crystal & symmetry & system & theory & remark & result \\
\hline
amorphous In-Ga mixed oxide with a molar In-to-Ga ratio of 1:5 & - & O atom (bonded to 3 Ga; 3.91 Å from the defect) at an O vacancy (charge +2; the missing O was bonded to 3 Ga; nearest metals Ga at 1.8 Å, Ga at 2.3 Å, Ga at 2.4 Å, Ga at 2.5 Å and In at 3.5 Å) & HSE06 on r2SCAN geometries & such values missed their lab check; a learned potential made the glass; the sign means little, as η is near 1 & quadrupole coupling C_Q of ¹⁷O 4.60 MHz \\
Ta & Im-3m & vacancy-trapped helium & PBEsol on rescaled r2SCAN geometries & not checked against measurements & log10 of the vacancies per host atom needed to trap half of the He (100 °C) -22.3; log10 of the vacancies per host atom needed to trap half of the He (400 °C) -12.4; log10 of the vacancies per host atom needed to trap half of the He (800 °C) -7.8 \\
Si2H6* dissociation to SiH3SiH2* and H* on the Ni/Si-terminated NiSi(111) surface at a preadsorbed CH2CHCH2 coverage of 1.7 nm⁻² & - & simulation cell of 1.16 nm² in the surface plane & rev-vdW-DF2 & this method missed its lab check on clean surfaces' barriers & reverse activation barrier from the separately adsorbed products 1.27 eV; energy of the transition state relative to the gas-phase reactant -0.42 eV \\
amorphous In-Ga mixed oxide with a molar In-to-Ga ratio of 2:1 & - & In atom (bonded to 5 O at 2.08 to 2.29 Å), melt-quench model no. 7, without defects & HSE06 on r2SCAN geometries & such values missed their lab check, which had only other elements; a learned potential made the glass & quadrupole coupling C_Q of ¹¹⁵In 265 MHz \\
pristine NiAl(110) & - & ordered monolayer of the carboxylic acid C8H8O2 (R-COOH → RCOO* + ½ H2, R = benzyl), surface density 3.46 molecules per nm², 2 in each cell & rev-vdW-DF2 & this kind of calculation missed its lab check; such tilts were far too large & mean tilt of the tails from the surface normal 66 degrees \\
one lead atom on an unsupported 1T-TiS2 monolayer with two sulfur vacancies, one on each side, at the closest possible distance & - & - & HSE06+rVV10 on r2SCAN+rVV10 geometries & the same calculation in r2SCAN+rVV10 missed its lab check; the empty opening is metastable & binding energy (at its deepest site, against the free atom, positive if bound) 3.03 eV; energy relative to the free atom (at the transition state for passing through) -1.47 eV; energy relative to an adatom on the pristine sheet (at its deepest site) -0.02 eV; energy relative to an adatom on the pristine sheet (at the transition state for passing through) 1.54 eV \\
amorphous In-Ga-Zn oxide (In:Ga:Zn = 3:1:2) & - & O atom (bonded to 1 In, 1 Ga and 2 Zn; 3.05 Å from the defect) at an O vacancy holding one H (charge +1; as H on metal; the missing O was bonded to 1 In and 2 Zn; nearest metals Zn at 1.9 Å, Zn at 2.0 Å, In at 2.1 Å, In at 3.3 Å and Ga at 3.4 Å) & HSE06 on r2SCAN geometries & such values missed their lab check; a learned potential made the glass; the sign means little, as η is near 1 & quadrupole coupling C_Q of ¹⁷O 2.04 MHz \\
zinc-blende InAs & F-43m & Gd on In's site, neutral, 1e20 defects/cm³, 300 K, relaxation-time approximation & r2SCAN + T-matrix and Boltzmann transport & this method missed its lab check; the host's gap nearly or wholly closes in this functional & phonon frequency (below which 50% of the heat is carried) 0.92 THz; phonon mean free path (below which 50% of the heat is carried) 220 nm \\
zinc-blende CdTe & F-43m & Pb on Cd's site, net spin 1 μB at charge +1 and 0 μB at charge 0 & HSE06 + one-dimensional multiphonon theory & other routes probably dominate; such values missed their lab check badly, and real capture can be far faster & direct multiphonon capture cross-section at 300 K (electron capture at charge +1) 1.2e-22 cm²; direct multiphonon capture cross-section at 450 K (electron capture at charge +1) 4.6e-20 cm²; direct multiphonon capture coefficient at 300 K (electron capture at charge +1) 4.6e-15 cm³/s; activation energy of the capture cross-section near 300 K (electron capture at charge +1) 0.42 eV \\
a 3-atom Co cluster on α-cristobalite SiO2(101) with 4.9 NH2 per nm² & - & lowest form found, unreacted with the surface & r2SCAN+rVV10 & this method missed its lab check; may include a change of the surface itself; rests on an intact structure that is metastable against reacting with the surface; the surface is metastable, as it has a lower form; the flat form isn't level & energy to detach one atom as an isolated adatom 1.08 eV \\
an extra Ru atom in hydrogenated amorphous silicon carbonitride (SiCN:H) with 21% H & - & charge +1, mean over cells' lowest sites & DFT-r2SCAN & the glass is a bond-switching model; charge or spin leaves the guest in some cells; the guest binds to a flaw of the glass in some cells & Bader charge of Ru 0.22 e \\
Ga1 N1 & - & (P_N + Ga_i) complex, total magnetic moment 0 μB for q = +3 and 1 μB for q = +2, metastable configuration at q = +2 & HISS & one charge is never the lowest (negative U); such barriers missed their lab check, and real ones can be far lower & Marcus capture barrier (electron capture at charge +3) 0.14 eV; classical capture barrier from the configuration-coordinate curves (hole capture at charge +2) 1.17 eV; Marcus capture barrier (hole capture at charge +2) 1.19 eV \\
interstitial Co atom in amorphous hydrogenated silicon carbonitride, a-SiCN:H, containing 21 at.% H & - & ground-state site in each structural model, averaged over models & PBEsol on r2SCAN geometries & not checked against measurements; the glass is a bond-switching model; the guest binds to a flaw of the glass in some cells; this method may prefer other sites & transition level above valence band (+1/0) 1.20 eV; transition level above valence band (0/-1) 1.55 eV \\
rutile GeO2 & - & (Al_Ge + As_Ge) complex, charge 0, atom: Al with 6 O at 1.87 to 1.91 Å, part of the defect & r2SCAN ΔSCF & such values missed their lab check, which had only other elements & core-level Al 2p binding-energy shift (relative to Al on Ge's site at charge -1) 0.49 eV; initial-state part of the Al 2p shift (relative to Al on Ge's site at charge -1) 0.49 eV; final-state (screening) part of the Al 2p shift (relative to Al on Ge's site at charge -1) 0.00 eV \\
a-In–Ga–Zn–O with cation ratio In:Ga:Zn = 2:1:1 & - & O atom (neighbours Ga at 1.88 Å (which has 3 O), In at 2.10 Å (5 O), In at 2.15 Å (5 O); 3.01 Å from the defect) at an O vacancy with one H 2.3 Å away (charge -1; as H on metal; the missing O was bonded to 1 In and 2 Ga; the metals nearest to the vacant site are Ga at 1.7 Å, In at 1.7 Å, Ga at 2.2 Å, Zn at 3.2 Å and In at 3.2 Å) & r2SCAN ΔSCF & not checked against measurements; a learned potential made the glass; it may ionize in a larger cell; metals trap two of the electrons, and in HSE06 such forms are almost never as stable as charge +1; without the cell's charged background, about 0.2 eV higher per unit of positive charge & core-level O 1s binding-energy shift (relative to its element's mean in the defect-free film) -0.24 eV \\
O at a subsurface interstitial site of Cu(111) & - & most favorable subsurface site in the 2.15–4.3 Å depth range for the most weakly adsorbed atom at a coverage of 9.9 O atoms per nm² (5 per supercell), the rest left on the surface & BEEF-vdW on rescaled rev-vdW-DF2 geometries & the same calculation in rev-vdW-DF2 missed its lab check on pure metals; the layer reconstructs the surface, and other reconstructions may be lower; a whole plane shifted sideways, so it may depend on the slab's size; metastable, as a structure with a displaced host atom lies lower; reference state: metastable, as a structure with a displaced host atom lies over 1 eV lower & energy relative to O on the surface -0.56 eV \\
a-Si3N4 surface at coverages of 4.3 nm⁻² for NH2 and 4.3 nm⁻² for NH & - & etch step (*N)2(*NH)Si(OH) + H2O(g) → (*N)(*NH)Si(OH)2 + *NH (H2O breaking the Si-N back bond (to *N), with a neighbouring group of the surface as the proton's relay), at the silicon atom that originally has one 1.64 Å Si-O bond and 1.71, 1.79 and 1.86 Å Si-N bonds, losing the 1.86 Å bond, 1.16 nm² per cell & HSE06-D3(BJ)//r2SCAN+rVV10 & one patch of a glass that a learned potential made; one site of one small amorphous model; the surface is metastable, as it has a lower form & computed gap of the thin slab with its surface states (before the step) 4.48 eV; highest occupied level of the slab (before the step, relative to vacuum) -5.35 eV; lowest unoccupied level of the slab (before the step, relative to vacuum) -0.87 eV \\
RhO(EtCp) adsorbed on Rh(100) & - & - & rev-vdW-DF2 & a bond is so stretched that an adsorbate may be little more than its pieces & Rh-O bond length within the adsorbate 1.85 Å \\
the aqueous cleavage of the Zn-O bond of Zn(OH)(H2O)2-OIn(OH)2(H2O) (a cluster model of an oxide of In, Ga, Zn or Sn, such as IGZO or ITO) by HF & - & 3 further explicit waters, etchant at 1 mol/L, a path on which the metal first binds the new group & PBE0-D3(BJ)/SMD//B3LYP-D4 & this method missed its lab check; the metal has fewer neighbors than in many solids, so may react far more easily than its film; the metal may hold too few waters; ωB97M-V's barriers on metals are below measured ones; forms with a further bridge, which can be much lower, were left out & Gibbs energy barrier at 25 °C (largest rise from the reactants or any minimum reached first) 40.9 kJ/mol; log10 of the Eyring rate per bond in s⁻¹ (25 °C, 1 mol/L of etchant) 5.6 \\
amorphous Ga-Zn oxide (Ga:Zn = 1:5) & - & Zn atom (bonded to 3 O; 3.53 Å from the defect) at an O vacancy holding one H (charge +1; as H on metal; the missing O was bonded to 1 Ga and 3 Zn; nearest metals Ga at 1.8 Å, Zn at 2.0 Å, Zn at 2.5 Å, Zn at 2.7 Å and Ga at 3.2 Å) & HSE06 on r2SCAN geometries & such values missed their lab check; a learned potential made the glass & quadrupole coupling C_Q of ⁶⁷Zn 58.8 MHz \\
AlH(CH3) adsorbed on Al-terminated θ-CuAl2(001) precovered with 3.8 (Cp) per nm² & - & 1.83 nm² cell & rev-vdW-DF2 & the surface itself rearranges; an adsorbed state may be short-lived; the search may have missed a lower arrangement of the layer & net Bader charge on the adsorbate 0.30 e; work function change on adsorption 0.04 eV; highest harmonic wavenumber of the adsorbate 3026 cm-1 \\
θ-Al2O3 & - & Cr_i center, at the lowest point of the migration energy curve & DFT-PBEsol & a rival form or path lies close; the supercell may bias an open shell's anisotropy; not checked against measurements & lowest principal value of the elastic dipole (positive if it expands the crystal) (charge 0) 9.5 eV; middle principal value of the elastic dipole (positive if it expands the crystal) (charge 0) 23.3 eV; highest principal value of the elastic dipole (positive if it expands the crystal) (charge 0) 26.3 eV \\
the reaction NiCp2(g) + 10 HCOOH(g) → Ni(s) + 20 CO(g) + 15 H2(g) & - & - & optB88-vdW//rev-vdW-DF2 & this method missed its lab check, putting depositions too far uphill & electronic reaction energy 20.71 eV; reaction free energy with each gas at 1 bar (200 °C) 0.87 eV; reaction free energy with each gas at 1 bar (300 °C) -2.45 eV; reaction free energy with each gas at 1 bar (400 °C) -5.78 eV \\
reaction Ru(dmbd)(CO)3* → Ru(CH3C(CH)C(CH2)CH3)(CO)3* + H* on Al/Ru-terminated RuAl(110) & - & dmbd: 2,3-dimethylbutadiene & rev-vdW-DF2 & this method missed its lab check & activation barrier from the adsorbed reactant 0.25 eV; energy of the transition state relative to the gas-phase reactant -2.79 eV \\